Computed values

When the ligand-exchange pathway from RuF5 + SiH2I2 to RuF4I + SiH2FI in the gas phase is calculated with PBE0-D3(BJ)//ωB97X-D3(BJ) (remark: not checked against measurements; DFT didn't confirm the whole path), the quartet-path TS enthalpy at 298 K, elementary step 3 of 3, from separated reactants is -43.5 kJ/mol. When polar orthorhombic (Pca21) ZrO2 with Tb on 6.25% of the cation sites and compensating vacancies on 1.56% of the O sites (σ = 0, Zr30Tb2O63 SQS (one configuration), homogeneous P reversal through P4_2/nmc) is calculated with r²SCAN (remark: the same calculation in r2SCAN+rVV10 missed its lab check; real films switch at far lower fields), the forward intrinsic coercive field (maximum-slope estimate from the switching path) is 5.8 MV/cm and the intrinsic coercive field for backward switching, from the steepest slope of the energy path is 4.7 MV/cm. When Zr_Ti-doped cubic SrTiO3 (Pm-3m) at 12.5% Ti-site occupancy (2.1×10^21 cm^-3) (periodic neutral impurities, r2SCAN lattice of the undoped host, spin-orbit coupling neglected) is calculated with r²SCAN (remark: not checked against measurements; forms that distort the whole host were lower), the ΔE_C on doping, lowest sublevel of the split edge is 0.052 eV, the spectral weight of the lowest level of the split conduction band edge is 74 %, the energy of the second-lowest split conduction-band-edge level in the doped crystal relative to the undoped edge is 0.423 eV and the spectral weight of the second-lowest level of the split conduction band edge is 24 %. We ran HSE06 ΔSCF on r2SCAN+rVV10 geometries on an N atom (bonded to 2 H and N) of intact adsorbed N2H4 on bare In0.5Ga0.5As(110) (coverage 0.69 per nm²) (remark: not checked against measurements; the alloy is an ordered stand-in) and found that its N 1s XPS chemical shift referenced to the N atom bonded to N and 2 H in the free N2H4 molecule is -1.25 eV. When the (N_O + Zr_La) complex in A-La2O3 (charge +3, spin 1/2, on the O site with 4 La at a mean 2.39 Å, about C1 symmetry, nucleus: La with 7 O at 2.31 to 2.94 Å and 1 N at 2.70 Å, 2.7 Å from the atom with the most spin) is calculated with PBEsol on HSE06 geometries (remark: the isotropic part lacks core polarization), the ¹³⁹La isotropic hyperfine coupling constant is 27.1 MHz and the ¹³⁹La dipolar hyperfine term A_dip (A∥ = A_iso + 2A_dip) is 14.3 MHz. When perovskite SrZrO3 with 1 In substituting for Zr and 1 H interstitial per 8 formula units (most favorable arrangement found, cell and ions relaxed, space group P1, referred to pseudo-cubic axes a ≤ b ≤ c) is calculated with PBEsol (remark: the same calculation in PBEsol on the r2SCAN+rVV10 structure missed its lab check), the ε_∞ along a is 4.59, the optical dielectric constant along the b axis is 4.58 and the optical permittivity ε_∞ along c is 4.52. When the decomposition of adsorbed Rh(cyclo[C(CHCH3)CHCHCHCH])(1,5-cyclooctadiene) to adsorbed Rh(1,5-cyclooctadiene) and adsorbed cyclo[C(CHCH3)CHCHCHCH] on the (211) surface of rhodium (cod: 1,5-cyclooctadiene) is calculated with rev-vdW-DF2 (remark: this method missed its lab check; a bond is so stretched that an adsorbate may be little more than its pieces; an adsorbate's ring lies on the surface, and has nearly left its metal), the activation barrier relative to the adsorbed reactant is 0.28 eV. When Zr(NMe2)4 adsorbed on GaN(0001), with NH2 on three in four of the top Ga atoms and NH3 on the rest (coverage 0.95 per nm², intact) is calculated with r2SCAN+rVV10 (remark: not checked against measurements; the slab has an unscreened polarization field), the ΔE_ads (negative means binding) is -0.83 eV. We ran transition-state theory on HSE06-D3(BJ)//r2SCAN+rVV10 on the ligand transfer F* + In(CH3)3 → CH3* + InF(CH3)2, which hands CH3 to a top Zr atom (originally bonded to 5 F and 3 O) on F-terminated m-ZrO2(-111) (18.0 F nm⁻²) (1.33 nm² surface cell) (remark: r2SCAN+rVV10 missed its lab check on barriers; a lower path may exist; the products lie above the transition state; the starting site has a lower form; the surface is metastable, as it has a lower form) and found that its log10 of the rate per empty site in s⁻¹ for gas-phase reactant at 1 Torr crossing the barrier at 150 °C is 0.7, its log10 of the rate per empty site in s⁻¹ for gas-phase reactant at 1 Torr crossing the barrier at 250 °C is 0.4, its log10 of the rate per empty site in s⁻¹ for gas-phase reactant at 1 Torr crossing the barrier at 350 °C is 0.3, its log10 of the rate constant (s⁻¹) from the adsorbed state at 150 °C is 5.2, its log10 of the rate constant (s⁻¹) from the adsorbed state at 250 °C is 6.4 and its log10 of the rate constant (s⁻¹) from the adsorbed state at 350 °C is 7.1. When an O atom (bonded to 2 In, 1 Ga and 1 Zn; 2.57 Å from the defect) at an O vacancy (charge +2; the missing O was bonded to 3 In; nearest metals In at 2.1 Å, In at 2.2 Å, In at 2.4 Å, Ga at 3.2 Å and In at 3.3 Å) in non-crystalline InGaZnO4 is calculated with r²SCAN (remark: such values missed their lab check; a learned potential made the glass), the C_Q(¹⁷O) is -3.42 MHz and the η_Q is 0.62. We ran HSE06-D3(BJ)//r2SCAN+rVV10 on the reaction NH2* → NH* + H* (decomposition of an adsorbed fragment; the group's H moves to a surface C atom that is bonded to its site) at two bonded surface atoms (C-NH2 and bare C) on otherwise H-terminated diamond(110) (1.07 nm² supercell) (remark: its k-points omit Γ, so the gap may be too wide) and found that its calculated initial band gap E_g of the thin slab with its surface states is 2.94 eV, its pre-reaction HOMO level of the slab relative to E_vac is -4.07 eV, its lowest unoccupied eigenvalue of the slab prior to the step (E_vac = 0) is -1.13 eV, its calculated thin-slab band gap with surface states for the activated complex is 2.28 eV and its calculated band gap E_g of the thin slab with its surface states in the product-adsorbed configuration is 2.33 eV. We ran G0W0@ωB97X-D3(BJ)//ωB97X-D3(BJ) on gaseous Ga(iPr) (name: isopropylgallium) (remark: not checked against measurements) and found that its IE of occupied level 8, numbered from the top with degenerate levels merged is 18.8 eV, its IE of occupied level 9, numbered from the top with degenerate levels merged is 22.2 eV, its IE of occupied level 10, numbered from the top with degenerate levels merged is 24.8 eV, its IE of occupied level 11, numbered from the top with degenerate levels merged is 25.2 eV and its IE of occupied level 12, numbered from the top with degenerate levels merged is 25.8 eV. We ran HISS on self-trapped holes (a peroxide at charge +2) in amorphous In-Ga oxide (In:Ga = 1:5) (remark: a learned potential made the glass; not checked against measurements, and a related check on crystals missed) and found that its standard deviation of the (+2/0) charge transition level across sites at the top of the valence band is 0.17 eV and its σ[ε(+2/0) − E_v] across sites at the VBM is 0.13 eV. We ran r²SCAN on an O vacancy holding one H in amorphous Sn-Zn oxide (Sn:Zn = 1:2) (remark: a learned potential made the glass; not checked against measurements; the RPA puts such levels lower in energy; some of its traps are shallow in r2SCAN, and may ionise in a larger cell) and found that its σ of ε(+1/-1) over sites is 0.32 eV and its std. dev. of ε(+1/-1) across sites, each charge state taken after any hop to lower energy is 0.28 eV. We ran transition-state theory with Eckart tunneling on PBE0-D3(BJ)//ωB97X-D3(BJ) on the gas-phase protolysis SiH2Cl2 + CH3C(O)OH → SiHCl2OC(CH3)(O) + H2 (remark: the same calculation in ωB97M-V missed its lab check on rates) and found that its log₁₀ of the second-order rate constant (cm³ molecule⁻¹ s⁻¹) in the infinite-pressure limit at 100 °C is -23.7, its log₁₀ of the second-order rate constant (cm³ molecule⁻¹ s⁻¹) in the infinite-pressure limit at 200 °C is -22.0, its log₁₀ of the second-order rate constant (cm³ molecule⁻¹ s⁻¹) in the infinite-pressure limit at 300 °C is -20.8 and its log₁₀ of the second-order rate constant (cm³ molecule⁻¹ s⁻¹) in the infinite-pressure limit at 400 °C is -19.9. We ran rev-vdW-DF2 on the decomposition of SiBrCl* to SiBr* and Cl* on the Sc/Si-terminated (010) surface of ScSi indexed with c < a < b (remark: not checked against measurements; an adsorbate has partly split) and found that its ΔE of reaction with adsorbates at infinite separation is -1.26 eV. When an In atom (bonded to 4 O at 2.05 to 2.15 Å) in In-Ga-O in the amorphous phase (In:Ga at. ratio 1:2) (no defects, quench #8) is calculated with LAK on r2SCAN geometries (remark: such values missed their lab check, which had only other elements; a learned potential made the glass), the C_Q(¹¹⁵In) is 270 MHz. We ran PBEsol on r2SCAN+rVV10 geometries on a free-standing (001) slab of monoclinic (P21/c) ZrO2 with 6 cation layers (2×1 cell, bare, 2 Dy on Zr sites and 1 O vacancy per 54 Å² cell, dopants in the outermost cation layer) (remark: not checked against measurements) and found that its energy of solution per Dy ion, bixbyite Dy2O3 taken up, monoclinic ZrO2 given off is -0.063 eV per Dy and its doping-induced change in the vacuum level difference (dopant-side surface minus opposite surface) is -1.05 eV. When a Zn atom (bonded to 6 O at 2.08 to 2.41 Å) in amorphous In-Zn oxide (In:Zn = 1:3) (defect-free, quenched sample 5) is calculated with LAK on r2SCAN geometries (remark: such values missed their lab check; a learned potential made the glass), the C_Q (e²qQ/h) of ⁶⁷Zn is 13.2 MHz. When Al(C2H5)3 adsorbed on Al-terminated γ-TiAl(110) precovered with 6.6 C2H5 per nm² (1.37 nm² cell) is calculated with rev-vdW-DF2 (remark: the surface itself rearranges; an adsorbed state may be short-lived; may include a further rebuilding of the surface), the intramolecular Al–C bond length of the adsorbed species is 1.98 angstrom and the adsorbate C–C bond length is 1.54 angstrom. We ran RPBE on rescaled r2SCAN geometries on one oxygen atom introduced into the amorphous Cu50Ta50 structure (model-averaged, half filling of the ground-state site, ideal triplet O2 gas) (remark: not checked against measurements; the glass itself settled at a site, which makes this unsure; a most stable site has a host atom moved to another place, and a lower one may have been missed; a learned potential made the glass) and found that its gas pressure at 25 °C as log₁₀(p/bar) is -106.6, its gas pressure at 100 °C as log₁₀(p/bar) is -83.3 and its gas pressure at 400 °C as log₁₀(p/bar) is -42.0. We ran DLPNO-CCSD(T)/CBS//B3LYP-D4 plus ωB97M-V/SMD solvation on the aqueous cleavage of the Si-O bond of Si(CH3)(OH)2-OSiH3 (a cluster model of a low-k organosilicate) by HF (2 further explicit waters, etchant at 1 mol/L, associative path) (remark: this method missed its lab check) and found that its ΔG of the reactant complex vs. separated reactants (25 °C) is 25.8 kJ/mol, its Gibbs free energy of the first transition state (Si-F bond formation and 2 H transfers) relative to the separated reactants at 25 °C is 79.6 kJ/mol, its Gibbs free energy at 25 °C of adduct intermediate Int1 referenced to the infinitely separated reactants is 75.3 kJ/mol, its ΔG(TS2, 2 H transfers) vs. separated reactants at 25 °C is 78.0 kJ/mol, its second-intermediate free energy referenced to the free reactants (adduct, 25 °C) is 49.9 kJ/mol and its G(product complex) − G(separated reactants) at 25 °C is 12.0 kJ/mol. We ran r²SCAN on the (Si_Hf + W_Hf) complex in ordered Hf0.5Zr0.5O2 (No. 7) (polar orthorhombic phase, Hf and Zr in alternate (001) planes, charge +2, atom: Si with 4 O at 1.65 to 1.69 Å, part of the defect) and found that its ground-state Bader charge of Si is 3.16 e. We ran transition-state theory on r2SCAN+rVV10 on the reaction O-Ti(C5H5)(NMe2)2* + NH3 → O-Ti(C5H5)(NH2)(NMe2)* + HNMe2 (co-reactant's ligand exchange; following O-H* + TiCp(NMe2)3 → O-Ti(C5H5)(NMe2)2* + HNMe2; the grafted Ti is bonded to one O of the surface) on α-cristobalite SiO2(101) with a single-silanol surface concentration of 4.9 × 10¹⁴ cm⁻² (1.63 nm² supercell) (remark: this method missed its lab check on barriers; a higher saddle may lie on the way) and found that its log10 of the rate constant (s⁻¹) for reaction from the adsorbed state at 300 °C is 3.8 and its log10 of the rate constant (s⁻¹) for reaction from the adsorbed state at 400 °C is 4.9.